Relaxed structures from a DFT study of In on B's site at the As core of the 30° Shockley partial in BAs (F-43m)

They can include metastable forms and reference structures, such as a clean host or a free molecule. Learned potentials proposed many of the starting structures, and made any amorphous part.

The defect in the dipole's cell (As288B287In, charge +2), relaxed in r2SCAN:
576
Lattice="18.0959 -16.6167 0.8433 17.1672 16.6167 -0.6945 0 0 13.5337" pbc="T T T"
As 10.586 8.005 -0.266
B 24.259 8.635 -0.213
B 12.548 8.668 -0.168
B 14.589 3.103 -0.053
As 14.528 5.179 -0.113
As 20.4 5.179 -0.094
B 16.484 5.865 -0.092
B 22.339 5.875 -0.139
As 16.464 7.939 -0.107
As 22.318 7.937 -0.15
B 18.418 8.622 -0.103
As 12.557 10.742 -0.149
As 18.421 10.694 -0.081
B 14.528 11.41 -0.089
B 20.371 11.375 -0.1
As 18.516 2.415 -0.017
B 20.449 3.11 -0.045
As 20.392 13.443 -0.043
As 14.574 13.482 -0.019
B 16.544 14.171 0.002
As 16.669 -0.352 0.093
B 12.808 0.324 0.085
B 18.598 0.342 0.071
B 22.657 -2.403 0.226
As 10.913 -0.402 0.158
B 10.945 -2.483 0.257
As 24.707 -5.838 0.379
B 9.052 -5.303 0.4
As 9.052 -3.281 0.394
As 26.688 -3.012 0.421
As 7.09 -5.939 0.496
B 26.682 -5.123 0.471
B 5.164 -2.5 0.613
B 28.707 -2.372 0.771
As 5.203 -0.413 0.752
B 3.327 0.347 0.83
As 34.77 -0.353 0.969
B 32.852 0.354 1.018
As 3.483 2.437 1.034
B 5.461 3.102 1.082
As 5.584 5.197 1.143
As 28.852 -0.295 1.156
B 29.114 3.184 1.296
As 29.14 5.233 1.326
B 7.558 5.939 1.343
B 25.254 5.911 1.443
As 25.24 7.959 1.45
B 9.567 8.679 1.395
As 27.181 2.521 1.487
As 11.57 5.176 1.503
As 23.323 5.194 1.54
As 13.521 7.953 1.54
As 21.439 2.423 1.647
B 11.703 3.086 1.63
B 23.364 3.128 1.583
As 17.472 5.177 1.61
B 13.534 5.869 1.56
B 19.419 5.864 1.598
As 19.396 7.933 1.585
B 15.484 8.632 1.581
B 21.343 8.618 1.554
As 15.494 10.71 1.605
As 21.34 10.681 1.573
B 17.455 11.392 1.621
As 8.1 -0.564 1.749
B 21.536 0.351 1.731
As 15.587 2.412 1.669
B 17.529 3.104 1.662
As 17.494 13.468 1.685
B 19.449 14.158 1.675
B 17.738 -13.473 1.844
As 13.756 -0.366 1.812
As 19.604 -0.347 1.764
As 25.399 -0.293 1.752
B 15.685 0.339 1.777
As 9.846 2.243 1.774
As 15.785 -14.172 1.857
As 17.794 -11.4 1.908
B 19.755 -10.711 1.923
B 15.868 -7.947 1.948
As 15.854 -5.878 1.937
B 17.8 -5.185 1.925
As 17.756 -3.113 1.876
B 13.844 -2.439 1.892
B 19.701 -2.42 1.873
B 9.958 0.221 1.885
B 13.915 -10.701 1.959
As 13.922 -8.639 1.979
As 19.778 -8.634 1.95
B 21.741 -7.944 1.992
As 21.738 -5.865 1.975
B 11.95 -5.219 1.993
B 23.698 -5.162 2.039
As 11.919 -3.153 1.956
As 23.667 -3.085 1.967
B 25.621 -2.354 2.023
B 10.024 -7.983 2.078
As 10.016 -5.933 2.085
B 8.069 -2.572 2.078
As 25.674 -8.603 2.167
As 27.678 -5.841 2.209
B 6.119 -5.263 2.213
B 27.166 0.571 2.176
As 6.13 -3.213 2.252
B 29.665 -5.185 2.375
B 6.344 0.309 2.404
As 29.706 -3.106 2.451
B 31.708 -2.437 2.522
As 2.372 -0.365 2.502
B 0.455 0.351 2.551
As 31.9 -0.353 2.694
B 30.021 0.35 2.78
As 6.555 2.378 2.752
As 30.078 2.453 2.931
B 28.17 5.92 3.037
B 26.21 3.285 3.139
As 8.588 5.142 3.055
As 26.209 5.288 3.132
As 10.554 7.96 3.118
B 8.61 3.014 3.176
B 10.56 5.86 3.157
B 22.346 5.872 3.243
As 22.321 7.935 3.233
B 12.529 8.642 3.217
B 24.268 8.622 3.171
As 12.542 10.728 3.238
As 12.685 2.401 3.348
As 24.328 2.458 3.278
B 20.457 3.108 3.337
As 14.533 5.179 3.275
As 20.405 5.178 3.289
B 16.487 5.867 3.293
As 16.467 7.942 3.277
B 18.421 8.626 3.28
As 18.427 10.699 3.302
B 14.517 11.401 3.298
B 20.381 11.383 3.282
As 20.415 13.457 3.336
B 18.62 0.342 3.45
B 24.364 0.37 3.392
As 18.523 2.415 3.366
B 14.617 3.103 3.356
As 14.562 13.478 3.372
B 16.533 14.167 3.392
As 18.675 -14.174 3.536
As 16.688 -0.352 3.473
As 22.479 -0.334 3.46
B 12.763 0.321 3.5
B 14.843 -13.466 3.574
B 20.634 -13.475 3.564
As 14.88 -11.397 3.632
As 20.724 -11.4 3.618
B 16.828 -10.707 3.61
As 16.843 -8.635 3.635
B 18.797 -7.946 3.638
As 18.786 -5.872 3.626
B 14.873 -5.194 3.629
B 20.74 -5.182 3.648
As 14.832 -3.125 3.585
As 20.697 -3.109 3.59
B 16.768 -2.425 3.557
B 22.643 -2.402 3.614
As 10.843 -0.449 3.604
B 22.705 -10.721 3.674
As 11.005 -8.652 3.746
As 22.729 -8.63 3.701
B 12.947 -7.956 3.682
As 12.935 -5.895 3.674
B 10.943 -2.495 3.669
B 24.693 -7.912 3.815
As 24.706 -5.829 3.772
B 9.028 -5.244 3.791
As 9.017 -3.177 3.792
As 26.702 -3.025 3.8
As 7.089 -5.939 3.882
B 26.687 -5.128 3.855
B 5.204 -2.482 3.985
B 27.226 0.566 4.002
B 28.734 -2.389 4.134
As 5.34 -0.393 4.096
B 3.409 0.341 4.177
As 34.742 -0.356 4.378
As 28.985 -0.318 4.42
B 32.819 0.353 4.432
As 3.55 2.429 4.377
B 5.555 3.106 4.441
As 5.599 5.189 4.527
B 29.131 3.191 4.645
As 27.212 2.513 4.72
As 29.145 5.236 4.699
B 7.584 5.857 4.697
B 9.564 8.667 4.776
As 9.626 2.354 4.941
As 11.563 5.167 4.885
As 23.321 5.195 4.932
B 13.53 5.863 4.945
B 25.253 5.912 4.856
As 13.516 7.945 4.922
As 25.24 7.958 4.853
B 21.342 8.617 4.937
As 25.525 -0.278 5.014
As 21.436 2.423 5.038
B 11.61 3.082 4.966
B 23.36 3.13 4.974
As 17.476 5.177 4.993
B 19.421 5.865 4.98
As 19.396 7.933 4.967
B 15.482 8.628 4.963
As 15.495 10.705 4.987
As 21.338 10.679 4.957
B 17.457 11.391 5.002
B 19.459 14.16 5.05
B 21.517 0.351 5.139
As 15.606 2.413 5.057
B 17.541 3.105 5.05
As 17.5 13.466 5.063
B 17.726 -13.473 5.238
As 13.781 -0.367 5.182
As 19.594 -0.348 5.166
B 15.703 0.338 5.15
As 15.773 -14.173 5.252
As 17.791 -11.399 5.295
B 13.917 -10.699 5.338
B 19.754 -10.706 5.309
As 19.777 -8.63 5.335
B 15.868 -7.946 5.331
As 15.854 -5.878 5.321
B 17.799 -5.185 5.309
As 11.929 -3.168 5.341
As 17.755 -3.114 5.262
As 23.679 -3.07 5.348
B 13.851 -2.442 5.273
B 19.698 -2.42 5.26
B 9.805 0.289 5.264
As 13.924 -8.638 5.361
B 21.742 -7.943 5.377
As 21.741 -5.86 5.359
B 11.956 -5.229 5.377
B 23.703 -5.15 5.424
B 25.646 -2.34 5.387
As 25.693 -8.652 5.522
B 10.025 -7.986 5.452
As 10.019 -5.938 5.451
B 8.044 -2.568 5.548
As 27.673 -5.848 5.594
B 6.113 -5.263 5.599
As 6.114 -3.214 5.647
B 29.655 -5.186 5.764
As 29.691 -3.1 5.846
B 6.232 0.333 5.847
B 31.685 -2.433 5.913
As 8.034 -0.564 5.915
As 2.41 -0.362 5.856
B 0.49 0.351 5.911
As 31.801 -0.342 6.109
B 29.85 0.382 6.202
As 6.526 2.397 6.154
As 30.024 2.465 6.321
As 8.572 5.144 6.444
B 28.175 5.906 6.419
B 8.568 3.035 6.501
B 26.272 3.116 6.512
As 26.243 5.198 6.51
B 10.553 5.855 6.538
As 10.552 7.954 6.5
B 22.34 5.875 6.628
As 22.319 7.936 6.617
B 12.527 8.636 6.598
B 24.26 8.633 6.553
As 12.544 10.722 6.617
B 24.514 0.382 6.74
As 12.642 2.402 6.695
As 24.351 2.441 6.654
B 14.593 3.105 6.717
B 20.456 3.111 6.722
As 14.532 5.179 6.655
As 20.402 5.18 6.673
B 16.487 5.866 6.676
As 16.465 7.94 6.66
B 18.42 8.624 6.663
As 18.423 10.696 6.686
B 14.519 11.398 6.677
B 20.375 11.38 6.666
As 14.568 13.475 6.747
As 20.398 13.452 6.721
As 22.559 -0.331 6.821
B 18.603 0.341 6.839
As 18.527 2.415 6.75
B 16.54 14.166 6.767
As 18.703 -14.175 6.902
B 20.678 -13.478 6.919
B 16.766 -2.427 6.942
As 10.912 -0.396 6.93
As 16.675 -0.355 6.861
B 12.806 0.329 6.854
B 14.811 -13.472 6.96
As 14.869 -11.399 7.016
As 20.734 -11.402 6.994
B 16.821 -10.708 6.993
As 16.841 -8.635 7.018
B 18.795 -7.943 7.021
As 18.787 -5.869 7.009
B 14.87 -5.197 7.014
B 20.742 -5.178 7.029
As 14.831 -3.126 6.97
As 20.703 -3.103 6.971
B 10.946 -2.484 7.029
B 22.655 -2.398 6.993
B 22.711 -10.725 7.055
As 11 -8.654 7.13
As 22.733 -8.637 7.08
B 12.946 -7.965 7.066
As 12.933 -5.905 7.058
As 24.708 -5.845 7.145
B 24.705 -7.945 7.179
B 9.053 -5.307 7.169
B 26.681 -5.126 7.238
As 9.053 -3.287 7.166
As 26.687 -3.014 7.188
As 7.09 -5.941 7.262
B 5.172 -2.478 7.369
B 28.705 -2.373 7.538
As 5.221 -0.375 7.501
B 3.335 0.351 7.587
As 34.766 -0.356 7.731
B 32.849 0.353 7.782
As 3.532 2.436 7.766
B 5.542 3.111 7.837
As 28.851 -0.296 7.923
As 5.591 5.193 7.919
B 29.112 3.183 8.063
As 29.139 5.232 8.093
B 7.577 5.863 8.086
As 9.645 2.366 8.24
B 25.255 5.91 8.211
As 25.24 7.958 8.217
B 9.564 8.666 8.156
As 27.181 2.521 8.255
B 11.616 3.092 8.336
As 11.567 5.173 8.263
As 23.324 5.194 8.307
B 13.532 5.867 8.326
As 13.516 7.947 8.306
B 15.481 8.63 8.347
B 21.343 8.618 8.32
As 21.339 10.681 8.338
As 15.601 2.412 8.425
As 21.441 2.424 8.415
B 17.537 3.104 8.424
B 23.366 3.128 8.351
As 17.475 5.177 8.376
B 19.42 5.865 8.365
As 19.396 7.933 8.351
As 15.492 10.707 8.371
B 17.453 11.391 8.386
As 17.492 13.466 8.449
B 19.447 14.157 8.436
As 8.091 -0.569 8.516
As 19.606 -0.347 8.532
As 25.398 -0.292 8.519
B 15.689 0.338 8.541
B 21.537 0.352 8.499
As 15.779 -14.172 8.618
B 17.729 -13.472 8.6
As 17.757 -3.113 8.644
B 19.701 -2.42 8.641
As 13.759 -0.367 8.575
B 9.905 0.303 8.58
As 17.792 -11.399 8.671
B 13.914 -10.702 8.727
B 19.754 -10.707 8.684
As 13.922 -8.641 8.747
As 19.776 -8.631 8.714
B 15.867 -7.947 8.715
As 15.855 -5.878 8.704
As 21.737 -5.864 8.739
B 17.8 -5.185 8.693
As 11.925 -3.165 8.713
As 23.666 -3.083 8.73
B 13.847 -2.441 8.656
B 10.025 -7.985 8.846
B 21.74 -7.944 8.755
B 11.953 -5.228 8.755
B 23.697 -5.158 8.798
B 8.068 -2.575 8.847
B 25.62 -2.353 8.788
As 25.691 -8.65 8.903
As 10.017 -5.936 8.852
B 27.166 0.571 8.943
As 27.676 -5.849 8.973
B 6.118 -5.262 8.975
As 6.126 -3.212 9.011
B 29.662 -5.191 9.14
As 29.705 -3.11 9.217
B 6.334 0.307 9.174
B 31.706 -2.44 9.288
As 2.367 -0.365 9.256
B 0.451 0.35 9.308
As 31.9 -0.355 9.459
B 30.021 0.35 9.546
As 6.537 2.378 9.523
As 30.078 2.452 9.698
B 8.579 3.029 9.814
As 8.577 5.149 9.822
B 28.17 5.919 9.804
B 26.211 3.285 9.908
As 26.209 5.289 9.9
B 10.555 5.86 9.918
As 10.553 7.96 9.882
B 24.267 8.624 9.937
As 24.329 2.458 10.047
As 14.532 5.178 10.036
B 22.346 5.873 10.011
As 16.465 7.94 10.042
As 22.321 7.935 10
B 12.528 8.641 9.982
B 18.419 8.624 10.046
As 12.542 10.728 10.004
B 20.376 11.378 10.047
As 12.674 2.404 10.059
As 18.523 2.415 10.132
B 14.61 3.101 10.085
B 20.457 3.108 10.105
As 20.405 5.178 10.056
B 16.485 5.866 10.058
As 18.424 10.696 10.068
B 14.518 11.401 10.065
As 20.405 13.447 10.099
As 14.563 13.478 10.138
As 16.687 -0.352 10.238
As 22.479 -0.334 10.228
B 18.62 0.342 10.216
B 24.364 0.369 10.159
B 16.534 14.168 10.157
As 18.672 -14.174 10.276
B 14.843 -13.466 10.338
B 20.627 -13.472 10.284
B 16.768 -2.425 10.324
As 10.83 -0.44 10.311
B 12.753 0.326 10.252
As 14.88 -11.397 10.398
As 20.721 -11.398 10.375
B 16.828 -10.707 10.375
B 22.7 -10.714 10.437
As 16.843 -8.635 10.402
B 12.948 -7.957 10.449
B 18.796 -7.945 10.404
As 12.935 -5.896 10.44
As 18.786 -5.872 10.393
B 14.873 -5.194 10.396
B 20.74 -5.182 10.413
As 14.833 -3.125 10.351
As 20.697 -3.109 10.357
B 10.942 -2.494 10.4
B 22.643 -2.403 10.379
As 11.005 -8.653 10.514
As 22.727 -8.627 10.46
B 24.694 -7.915 10.546
As 24.706 -5.83 10.518
As 7.088 -5.936 10.647
B 9.027 -5.243 10.558
B 26.687 -5.127 10.615
As 9.017 -3.176 10.556
As 26.702 -3.025 10.563
B 5.189 -2.502 10.741
As 5.304 -0.429 10.841
B 27.227 0.566 10.77
B 28.734 -2.388 10.9
B 3.389 0.338 10.931
As 34.743 -0.355 11.141
As 3.487 2.434 11.1
B 5.449 3.113 11.148
As 28.986 -0.318 11.186
B 32.82 0.353 11.197
As 5.583 5.2 11.292
As 9.773 2.269 11.431
B 29.133 3.191 11.413
B 7.56 5.935 11.429
As 27.213 2.513 11.487
As 29.146 5.237 11.466
B 9.567 8.682 11.537
As 11.562 5.176 11.645
B 25.252 5.913 11.623
As 25.24 7.96 11.619
B 11.66 3.085 11.69
B 23.358 3.13 11.742
As 23.32 5.196 11.699
B 13.53 5.866 11.708
B 19.419 5.864 11.747
As 19.395 7.932 11.734
As 13.52 7.95 11.688
B 15.484 8.63 11.729
B 21.341 8.617 11.704
As 21.336 10.679 11.724
As 25.526 -0.278 11.78
As 15.591 2.412 11.811
As 21.434 2.423 11.807
B 17.53 3.104 11.811
As 17.473 5.177 11.759
As 15.496 10.707 11.753
B 17.458 11.391 11.769
As 17.5 13.467 11.83
B 19.458 14.158 11.817
As 13.773 -0.365 11.939
As 19.593 -0.347 11.934
B 15.696 0.339 11.912
B 21.517 0.35 11.907
As 15.777 -14.173 12.014
B 17.732 -13.473 11.995
As 17.754 -3.113 12.029
B 13.848 -2.439 12.035
B 19.697 -2.42 12.027
B 9.824 0.259 11.981
As 17.791 -11.399 12.059
B 13.918 -10.698 12.106
B 19.752 -10.708 12.072
As 13.924 -8.637 12.129
As 19.778 -8.631 12.1
B 15.869 -7.946 12.098
B 21.742 -7.94 12.14
As 15.854 -5.877 12.089
As 21.741 -5.86 12.123
B 11.953 -5.222 12.138
B 17.799 -5.185 12.077
As 11.924 -3.157 12.094
As 23.68 -3.073 12.111
B 10.025 -7.984 12.219
As 10.018 -5.936 12.217
B 23.705 -5.156 12.182
B 25.646 -2.341 12.152
As 25.676 -8.605 12.258
B 8.041 -2.555 12.313
As 27.675 -5.838 12.357
B 6.112 -5.262 12.365
As 6.111 -3.213 12.412
B 29.659 -5.179 12.53
As 29.694 -3.096 12.611
As 2.405 -0.362 12.624
B 6.146 0.254 12.596
B 31.689 -2.43 12.68
As 8.019 -0.541 12.67
B 0.487 0.351 12.678
As 6.186 2.289 12.845
As 31.804 -0.339 12.876
B 29.853 0.383 12.969
As 30.029 2.465 13.088
As 8.573 5.45 13.19
B 28.176 5.907 13.185
B 26.272 3.116 13.279
As 26.243 5.199 13.276
B 10.588 5.93 13.3
As 24.351 2.441 13.421
In 8.497 2.991 13.373
B 24.514 0.381 13.507
As 12.644 2.396 13.463
As 22.56 -0.334 13.588
As 18.696 -14.174 13.669
B 14.819 -13.472 13.727
B 20.664 -13.479 13.686
As 14.826 -3.123 13.735
As 20.703 -3.104 13.738
B 16.762 -2.425 13.708
As 14.871 -11.399 13.783
As 20.727 -11.403 13.761
B 16.824 -10.71 13.761
B 22.7 -10.717 13.82
As 16.842 -8.636 13.785
As 22.729 -8.631 13.846
B 12.944 -7.959 13.833
B 18.797 -7.946 13.788
As 12.929 -5.896 13.825
As 18.788 -5.871 13.776
B 14.869 -5.194 13.78
B 20.744 -5.179 13.797
As 11 -8.653 13.896
B 24.699 -7.932 13.945
